DFT results

TiAl [P4/mmm], free-standing 0.45 nm diameter [001] nanowire, indices of the four-atom cell, 4 atoms per repeat, as Al2Ti2, 300 K, current along the wire / r²SCAN (remark: not checked against measurements; magnetic here, unlike the bulk, perhaps spuriously) / ballistic conductance at -0.2 eV relative to the Fermi level 2.44 G₀ / ballistic conductance at -0.1 eV relative to the Fermi level 1.59 G₀ / ballistic conductance at +0.1 eV relative to the Fermi level 1.50 G₀ / ballistic conductance at +0.2 eV relative to the Fermi level 1.41 G₀
Al3Sc [Pm-3m, no. 221], free-standing 1.16 nm diameter [110] nanowire, 36-atom Al27Sc9 repeat unit, axial transport at 300 K / PBEsol on rescaled r2SCAN geometries (remark: not checked against measurements) / ballistic conductance Gb 5.57 G₀ / ballistic conductance per unit area 0.409 ×10¹⁵ S/m² / bulk-normalized ballistic conductance per area 0.709 / σ/σ_bulk (same constant τ) 0.186
NbAs [I4_1md, no. 109], free-standing 0.62 nm diameter [100] nanowire, 6-atom Nb3As3 repeat unit, axial transport at 300 K / r²SCAN (remark: not checked against measurements) / ballistic conductance Gb 5.00 G₀ / ballistic conductance per unit area 1.26 ×10¹⁵ S/m² / bulk-normalized ballistic conductance per area 25.0 / σ/σ_bulk (same constant τ) 27.3
RuAl [Pm-3m, no. 221], free-standing 0.44 nm diameter [111] nanowire, 6-atom Al3Ru3 repeat unit, axial transport at 300 K / PBEsol on rescaled r2SCAN geometries (remark: not checked against measurements) / ballistic conductance Gb 2.02 G₀ / ballistic conductance per unit area 1.02 ×10¹⁵ S/m² / bulk-normalized ballistic conductance per area 0.733 / σ/σ_bulk (same constant τ) 0.528 / ratio of majority-spin to total ballistic conductance 50 %
WC [P-6m2, no. 187], free-standing 0.6 nm diameter [2-1-10] nanowire, 8-atom W4C4 repeat unit, axial transport at 300 K / RPBE on rescaled r2SCAN geometries (remark: not checked against measurements) / ballistic conductance at -0.2 eV relative to the Fermi level 3.44 G₀ / ballistic conductance at -0.1 eV relative to the Fermi level 5.14 G₀ / ballistic conductance at +0.1 eV relative to the Fermi level 2.95 G₀ / ballistic conductance at +0.2 eV relative to the Fermi level 3.41 G₀
Ir [Fm-3m, no. 225], free-standing 1.24 nm diameter [110] nanowire, 23 atoms per unit cell, T = 300 K, transport along the wire axis / PBEsol on rescaled r2SCAN geometries (remark: not checked against measurements; functionals differ widely on its moments; its moments gain little, and may vanish with more k-points) / ballistic conductance Gb 27.5 G₀ / ballistic conductance per unit area 1.78 ×10¹⁵ S/m² / bulk-normalized ballistic conductance per area 0.873 / σ/σ_bulk (same constant τ) 0.528
Nb [Im-3m, no. 229], free-standing 1.34 nm diameter [110] nanowire, 36 atoms per unit cell, T = 300 K, transport along the wire axis / PBEsol on rescaled r2SCAN geometries (remark: not checked against measurements; functionals differ widely on its moments; the k-mesh may miscount a channel) / ballistic conductance at -0.2 eV relative to the Fermi level 10.6 G₀ / ballistic conductance at -0.1 eV relative to the Fermi level 11.4 G₀ / ballistic conductance at +0.1 eV relative to the Fermi level 10.5 G₀ / ballistic conductance at +0.2 eV relative to the Fermi level 10.5 G₀
Pt [Fm-3m], free-standing 0.74 nm diameter [110] nanowire, 8 atoms per repeat, 300 K, current along the wire / PBEsol (remark: not checked against measurements; functionals differ widely on its moments; another spin state competes) / ballistic conductance Gb 7.51 G₀ / ballistic conductance per unit area 1.34 ×10¹⁵ S/m² / bulk-normalized ballistic conductance per area 0.627 / σ/σ_bulk (same constant τ) 0.424 / ratio of majority-spin to total ballistic conductance 46 %
RhAl [Pm-3m, no. 221], free-standing 0.58 nm diameter [100] nanowire, 6-atom Al3Rh3 repeat unit, axial transport at 300 K / RPBE on rescaled r2SCAN geometries (remark: not checked against measurements) / ballistic conductance Gb 3.19 G₀ / ballistic conductance per unit area 0.906 ×10¹⁵ S/m² / bulk-normalized ballistic conductance per area 1.89 / σ/σ_bulk (same constant τ) 1.32
CuAl2 [I4/mcm, no. 140], free-standing 1.72 nm diameter [001] nanowire, 78-atom Al52Cu26 repeat unit, axial transport at 300 K / PBEsol on rescaled r2SCAN geometries (remark: not checked against measurements; the k-mesh may miscount a channel) / ballistic conductance Gb 13.9 G₀ / ballistic conductance per unit area 0.460 ×10¹⁵ S/m² / bulk-normalized ballistic conductance per area 0.402 / σ/σ_bulk (same constant τ) 0.181
Mo [Im-3m, no. 229], free-standing 1.01 nm diameter [100] nanowire, 16 atoms per unit cell, T = 300 K, transport along the wire axis / PBEsol on rescaled r2SCAN geometries (remark: not checked against measurements) / ballistic conductance at -0.2 eV relative to the Fermi level 9.98 G₀ / ballistic conductance at -0.1 eV relative to the Fermi level 13.0 G₀ / ballistic conductance at +0.1 eV relative to the Fermi level 12.5 G₀ / ballistic conductance at +0.2 eV relative to the Fermi level 16.1 G₀
TiN [Fm-3m, no. 225], free-standing 0.94 nm diameter [111] nanowire, 54-atom Ti27N27 repeat unit, axial transport at 300 K / r²SCAN (remark: not checked against measurements; magnetic here, unlike the bulk, perhaps spuriously; functionals differ widely on its moments; the k-mesh may miscount a channel) / ballistic conductance Gb 1.78 G₀ / ballistic conductance per unit area 0.197 ×10¹⁵ S/m² / bulk-normalized ballistic conductance per area 0.149 / σ/σ_bulk (same constant τ) 0.0391 / ratio of majority-spin to total ballistic conductance 51 %